amorphous InGaZnO4 with a low mass density of 4.75 g cm⁻³, In atom (bonded to 3 O and 1 H; to 4 O without the defect; 1.87 Å from the defect) at an O vacancy holding one H (charge +1; as H on metal; the missing O was bonded to 2 In and 1 Ga; nearest metals Ga at 1.9 Å, In at 2.4 Å, In at 2.9 Å, Zn at 3.3 Å and Zn at 4.0 Å)
functional: LAK on r2SCAN geometries
remark: such values missed their lab check, which had only other elements; a learned potential made the glass
indium-115 quadrupolar coupling C_Q: 321 MHz

amorphous In-Ga-Zn oxide (In:Ga:Zn = 5:1:6), In atom (bonded to 5 O; 3.82 Å from the defect) at an O vacancy (charge +2; the missing O was bonded to 2 In and 2 Zn; nearest metals Zn at 1.9 Å, In at 2.2 Å, In at 2.3 Å, Zn at 2.6 Å and Ga at 3.2 Å)
functional: HSE06 on r2SCAN geometries
remark: such values missed their lab check, which had only other elements; a learned potential made the glass
indium-115 quadrupolar coupling C_Q: 300 MHz

non-crystalline In–Ga–Zn oxide with [In]:[Ga]:[Zn] = 10:1:1, In atom (bonded to 6 O at 2.10 to 2.27 Å), defect-free, quenched sample 4
functional: LAK on r2SCAN geometries
remark: such values missed their lab check, which had only other elements; a learned potential made the glass
indium-115 quadrupolar coupling C_Q: 139 MHz

non-crystalline In–Ga–Zn oxide with [In]:[Ga]:[Zn] = 4:2:3, In atom (bonded to 5 O; to 6 O without the defect; 2.47 Å from the defect) at an O vacancy holding two H (charge +2; as one H on metal and a hydroxyl; the missing O was bonded to 3 In; nearest metals In at 2.1 Å, In at 2.5 Å, Zn at 2.8 Å, In at 2.9 Å and Zn at 3.4 Å)
functional: LAK on r2SCAN geometries
remark: such values missed their lab check, which had only other elements; a learned potential made the glass
indium-115 quadrupolar coupling C_Q: 267 MHz